Calculated properties

NbMo₂CN₂ (space group P3m1, trigonal) / MACE-MPA-0 (machine-learned potential) / atomic volume: 10.5 A^3/atom
Co₂Pd₃Si₁₀ (space group I4/mmm, tetragonal), +0.8% biaxial strain in the (001) plane / PBEsol / relative change in the (001) interplanar spacing: -1.181 %
LaAgOS (space group P3m1, trigonal) / GW (G0W0@PBE) / calculated energy gap: 0.91 eV
GaB₅N₅As (space group P3m1, trigonal) / LDA / electronic density of states near the Fermi level (within about 0.4 eV): 0.280 states/eV per atom
orthorhombic NaOH / PBEsol / calculated energy gap: 2.99 eV
ZrMnCu₂ (space group P4mm, tetragonal), on the lattice of ZrTiCu2 / PBEsol / calculated energy gap: 0.00 eV
InSc₃N₄ (space group P4/mmm, tetragonal), on the lattice of YSc3N4 / PBE / Hill shear modulus: 113.2 GPa / VRH-averaged elastic modulus E: 273.7 GPa / elastic constant C11: 326.6 GPa / elastic constant C12: 34.01 GPa / elastic constant C13: 103.1 GPa
MgCdZnO₃ (space group P1, triclinic), P1 order with 53% unlike pairs / SevenNet-l3i5 (machine-learned potential) / energy measured from that of the Cm ordering with an unlike-pair fraction of 50%: -2.857 meV per atom
Ta₂Si₃C₅ (space group I4̄m2, tetragonal), -0.8% biaxial strain in the (001) plane / PBE / electronic density of states near the Fermi level (within about 0.2 eV): 0.422 states/eV per atom
Zr6NbGeO16 (space group C2) / MACE-MPA-0 (machine-learned potential) / atomic volume: 11.5 A^3/atom
B₂NP (space group Amm2, orthorhombic), at 3 GPa / r²SCAN+D3(BJ) / a-axis lattice constant: 6.558 Å / b lattice parameter: 2.818 Å / unit-cell parameter c: 15.00 Å / crystallographic density D_x: 2.393 g/cc / avg. NN distance r_NN: 1.572 Å / minimum first-shell distance around N: 1.408 Å
RuCoPtNi (space group Pmmm) / SevenNet-l3i5 (machine-learned potential) (remark: without LO-TO splitting) / highest Γ-point phonon frequency: 244 cm⁻¹